{"compound": "gas-phase dissociative electron attachment e⁻ + CF3C≡CF → CF3 + C2F⁻", "system": "parent molecule: tetrafluoropropyne", "method": "B2GP-PLYP-D3(BJ)//ωB97X-D3(BJ)", "remark": "not checked against measurements", "thermochemical threshold at 0 K [eV]": 2.18}
{"compound": "IrCl2 + Br⁺ + 2e⁻ channel in the electron ionization of gas-phase IrCl2Br", "method": "r²SCAN-D4//ωB97X-D3(BJ)", "remark": "not checked against measurements", "thermochemical threshold at 0 K [eV]": 14.10}
{"compound": "gas-phase dissociative ionization e⁻ + Pd(allyl)(OH) → Pd(OH)⁺ + allyl + 2 e⁻", "method": "B2GP-PLYP-D3(BJ)//ωB97X-D3(BJ)", "remark": "not checked against measurements", "thermochemical threshold at 0 K [eV]": 12.26}
{"compound": "gas-phase ion-pair formation e⁻ + SnCl4(py) → SnCl3(py)⁺ + Cl⁻ + e⁻", "system": "py: pyridine", "method": "PBE0-D3(BJ)//ωB97X-D3(BJ)", "remark": "not checked against measurements", "thermochemical threshold at 0 K [eV]": 6.21}
{"compound": "gas-phase dissociative ionization e⁻ + Zr(NEt2)2 → Zr(NEt2)⁺ (rearranged) + NEt2 + 2 e⁻", "method": "B2GP-PLYP-D3(BJ)//ωB97X-D3(BJ)", "remark": "not checked against measurements; a ground state's spin is unsure", "thermochemical threshold at 0 K [eV]": 9.36}
{"compound": "e + InH(OH2) → H + In(OH2)+ + 2e (dissociative ionization, gas phase)", "method": "B2GP-PLYP-D3(BJ)//ωB97X-D3(BJ)", "remark": "not checked against measurements", "thermochemical threshold at 0 K [eV]": 7.48}
{"compound": "gas-phase negative ion formation via e⁻ + RuOBr → RuBr⁻ + O", "method": "B2GP-PLYP-D3(BJ)//ωB97X-D3(BJ)", "remark": "not checked against measurements; a ground state's spin is unsure", "thermochemical threshold at 0 K [eV]": 3.41}
{"compound": "the gas-phase dissociative ionization e⁻ + Pd(allyl)(OH) → Pd(OH) + allyl⁺ + 2 e⁻", "method": "r²SCAN-D4//ωB97X-D3(BJ)", "remark": "not checked against measurements", "thermochemical threshold at 0 K [eV]": 11.26}
{"compound": "gas-phase dissociative electron attachment e⁻ + GeMe2(CF3) → GeMe2⁻ + CF3", "method": "ωB97M-V//ωB97X-D3(BJ)", "remark": "not checked against measurements", "thermochemical threshold at 0 K [eV]": 1.67}
{"compound": "e + AlCl2Br → Cl + AlClBr+ + 2e (dissociative ionization, gas phase)", "method": "B2GP-PLYP-D3(BJ)//ωB97X-D3(BJ)", "remark": "not checked against measurements", "thermochemical threshold at 0 K [eV]": 12.51}
{"compound": "gas-phase ion-pair formation e⁻ + SiH3(iPr) → SiH3⁻ + iPr⁺ + e⁻", "method": "PBE0-D3(BJ)//ωB97X-D3(BJ)", "remark": "not checked against measurements", "thermochemical threshold at 0 K [eV]": 9.30}
{"compound": "the gas-phase dissociative ionization e⁻ + NI → N + I⁺ + 2 e⁻", "method": "CCSD(T)//ωB97X-D3(BJ)", "remark": "not checked against measurements", "thermochemical threshold at 0 K [eV]": 11.79}
{"compound": "gas-phase negative ion formation via e⁻ + InH(NH2)2 → In(NH2)2⁻ + H", "method": "B2GP-PLYP-D3(BJ)//ωB97X-D3(BJ)", "remark": "not checked against measurements", "thermochemical threshold at 0 K [eV]": 1.12}
{"compound": "electron-attachment-induced cleavage of vapor-phase CHCl2Br into neutral CHCl2 and the atomic bromine anion", "method": "B2GP-PLYP-D3(BJ)//ωB97X-D3(BJ)", "remark": "not checked against measurements", "thermochemical threshold at 0 K [eV]": -0.80}
{"compound": "electron-attachment-induced dissociation of gaseous GeCl3(O2CH) into Cl and isomerized GeCl2(O2CH)⁻", "method": "B2GP-PLYP-D3(BJ)//ωB97X-D3(BJ)", "remark": "not checked against measurements", "thermochemical threshold at 0 K [eV]": -0.14}
{"compound": "the gas-phase dissociative ionization e⁻ + InH2(NiPr2) → InH2 + NiPr2⁺ (rearranged) + 2 e⁻", "method": "PBE0-D3(BJ)//ωB97X-D3(BJ)", "remark": "not checked against measurements", "thermochemical threshold at 0 K [eV]": 7.69}
{"compound": "the gas-phase dissociative electron attachment e⁻ + Ba(OH)2 → Ba(OH) + OH⁻", "method": "ωB97M-V//ωB97X-D3(BJ)", "remark": "not checked against measurements", "thermochemical threshold at 0 K [eV]": 2.87}
{"compound": "e + Zr(GeH3)Cl3 → GeH3 + ZrCl3+ + 2e (dissociative ionization, gas phase)", "method": "B2GP-PLYP-D3(BJ)//ωB97X-D3(BJ)", "remark": "not checked against measurements", "thermochemical threshold at 0 K [eV]": 10.30}
{"compound": "gas-phase dissociative ionization e⁻ + MoEtCl3 → MoCl3 + C2H5⁺ + 2 e⁻", "method": "PBE0-D3(BJ)//ωB97X-D3(BJ)", "remark": "not checked against measurements", "thermochemical threshold at 0 K [eV]": 10.33}
{"compound": "reaction Te(OH)(g) + e⁻ → Te⁺(g) + OH(g) + 2e⁻", "method": "CCSD(T)//ωB97X-D3(BJ)", "remark": "not checked against measurements", "thermochemical threshold at 0 K [eV]": 11.46}
{"compound": "gas-phase dissociative ionization e⁻ + SiMe3(NC4H8) → SiMe2(NC4H8) + CH3⁺ + 2 e⁻", "system": "ligand: pyrrolidino", "method": "ωB97M-V//ωB97X-D3(BJ)", "remark": "not checked against measurements", "thermochemical threshold at 0 K [eV]": 13.69}
{"compound": "the gas-phase dissociative ionization e⁻ + PH2Et → PHEt + H⁺ + 2 e⁻", "method": "PBE0-D3(BJ)//ωB97X-D3(BJ)", "remark": "not checked against measurements", "thermochemical threshold at 0 K [eV]": 16.95}
{"compound": "gas-phase ion-pair dissociation e⁻ + GeH3(SiH3) → GeH2(SiH3)⁺ + H⁻ + e⁻", "method": "CCSD(T)//ωB97X-D3(BJ)", "remark": "not checked against measurements", "thermochemical threshold at 0 K [eV]": 10.28}
{"compound": "gas-phase dissociative electron attachment e⁻ + HfCpBr → HfCp + Br⁻", "method": "r²SCAN-D4//ωB97X-D3(BJ)", "remark": "not checked against measurements; a ground state's spin is unsure", "thermochemical threshold at 0 K [eV]": 1.60}